Calculated properties

amorphous InGaZnO₄ quenched at 3 K/ps, O atom (bonded to 1 In, 1 Ga and 1 Zn; to 2 In, 1 Ga and 1 Zn without the defect; 1.60 Å from the defect) at interstitial H (charge -1; as a hydroxyl; nearest metals Ga at 2.3 Å, Zn at 2.5 Å, Zn at 2.6 Å, In at 3.0 Å and Zn at 3.1 Å) by LAK on r2SCAN geometries (remark: such values missed their lab check; a learned potential made the glass; it may ionize in a larger cell; metals trap two of the electrons, and in HSE06 such forms are almost never as stable as charge +1; the sign means little, as η is near 1) -> electric quadrupole coupling constant C_Q of the O-17 nucleus -3.56 MHz
non-crystalline In–Ga–Zn oxide with [In]:[Ga]:[Zn] = 1:1:2, O atom (bonded to 1 In, 1 Ga and 1 Zn at 1.86 to 2.23 Å), quenched, defect-free, sample ID 1 by r2SCAN with semicore states (remark: such values missed their lab check; a learned potential made the glass) -> electric quadrupole coupling constant C_Q of the O-17 nucleus 4.96 MHz
a-In-Ga-O (cation ratio In:Ga = 1:2), O atom (bonded to 1 In and 2 Ga; 2.79 Å from the defect) at interstitial H (charge -1; as a hydroxyl; nearest metals Ga at 2.5 Å, In at 2.6 Å, Ga at 2.7 Å, In at 2.7 Å and In at 3.5 Å) by HSE06 on r2SCAN geometries (remark: such values missed their lab check; a learned potential made the glass; metals trap two of the electrons, and in HSE06 such forms are almost never as stable as charge +1; includes a lasting rearrangement of the glass) -> electric quadrupole coupling constant C_Q of the O-17 nucleus 5.64 MHz
non-crystalline In–Ga–Zn oxide with [In]:[Ga]:[Zn] = 5:1:6, O atom (bonded to 1 In and 3 Zn; 3.58 Å from the defect) at interstitial H (charge -1; as a hydroxyl; nearest metals Zn at 2.3 Å, Zn at 2.3 Å, Zn at 2.5 Å, In at 2.6 Å and Ga at 2.7 Å) by r2SCAN (remark: such values missed their lab check; a learned potential made the glass; it may ionize in a larger cell; metals trap two of the electrons, and in HSE06 such forms are almost never as stable as charge +1; includes a lasting rearrangement of the glass) -> electric quadrupole coupling constant C_Q of the O-17 nucleus -2.41 MHz, ηQ 0.21
a-In-Zn-O (cation ratio In:Zn = 1:2), O atom (bonded to 3 In and 1 Zn; 2.69 Å from the defect) at an O vacancy holding one H (charge -1; as H on metal; the missing O was bonded to 1 In and 2 Zn; nearest metals Zn at 1.8 Å, Zn at 2.0 Å, In at 2.2 Å, In at 3.2 Å and Zn at 3.3 Å) by HSE06 on r2SCAN geometries (remark: such values missed their lab check; a learned potential made the glass; it may ionize in a larger cell; metals trap two of the electrons, and in HSE06 such forms are almost never as stable as charge +1) -> electric quadrupole coupling constant C_Q of the O-17 nucleus 2.97 MHz
a-In-Zn-O (cation ratio In:Zn = 1:1), O atom (bonded to 3 In and 1 Zn at 1.98 to 2.17 Å), quenched, defect-free, sample ID 3 by LAK on r2SCAN geometries (remark: such values missed their lab check; a learned potential made the glass) -> electric quadrupole coupling constant C_Q of the O-17 nucleus 1.86 MHz
a-In-Zn-O (cation ratio In:Zn = 2:1), O atom (bonded to 2 In and 1 Zn; to 3 In and 1 Zn without the defect; 2.64 Å from the defect) at interstitial H (charge -1; as H on metal; nearest metals In at 1.8 Å, In at 1.9 Å, Zn at 2.9 Å, In at 3.0 Å and Zn at 3.4 Å) by HSE06 on r2SCAN geometries (remark: such values missed their lab check; a learned potential made the glass; usually not the lowest form at this charge) -> electric quadrupole coupling constant C_Q of the O-17 nucleus -2.40 MHz
non-crystalline In–Ga–Zn oxide with [In]:[Ga]:[Zn] = 2:1:1, O atom (bonded to 2 In and 2 Zn; 3.91 Å from the defect) at an O vacancy holding one H (charge +1; as H on metal; the missing O was bonded to 2 In and 1 Ga; nearest metals In at 2.1 Å, In at 2.4 Å, Zn at 2.6 Å, Ga at 2.7 Å and Zn at 3.1 Å) by r2SCAN (remark: such values missed their lab check; a learned potential made the glass) -> electric quadrupole coupling constant C_Q of the O-17 nucleus -3.84 MHz, ηQ 0.84